Q: What does r2SCAN meta-GGA give for orthorhombic NbCrCo in Imma, no. 74 (at 3 GPa)?
A: The d<sub>max</sub> from Cr to its first coordination shell is 2.394 Å and the relative change in volume ΔV/V<sub>0</sub> is -1.177 %.

Q: What does r2SCAN meta-GGA give for orthorhombic Ti<sub>2</sub>Cr in Cmcm, no. 63 (-1.5% biaxial strain in the (001) plane)?
A: The d<sub>max</sub> from Cr to its first coordination shell is 2.433 Å and the strain perpendicular to the (001) plane is 1.462 %.

Q: What does r2SCAN meta-GGA give for Nb4VCrC2N4 in Cm (+3% biaxial strain in the (100) plane)?
A: The d<sub>max</sub> from Cr to its first coordination shell is 2.220 Å and the strain perpendicular to the (100) plane is -1.755 %.

Q: What does r2SCAN meta-GGA give for monoclinic CrAs<sub>2</sub> in C2/m, no. 12 (+3% uniaxial strain along [001])?
A: The d<sub>max</sub> from Cr to its first coordination shell is 2.896 Å and the average lateral strain is -0.593 %.

Q: What does r2SCAN meta-GGA give for CrRh in Pmma (at 4 GPa)?
A: The d<sub>max</sub> from Cr to its first coordination shell is 2.714 Å and the relative change in volume ΔV/V<sub>0</sub> is -1.377 %.

Q: What does r2SCAN meta-GGA give for IrRu5CrTi in Amm2 (at 8 GPa)?
A: The d<sub>max</sub> from Cr to its first coordination shell is 2.732 Å and the relative change in volume ΔV/V<sub>0</sub> is -2.567 %.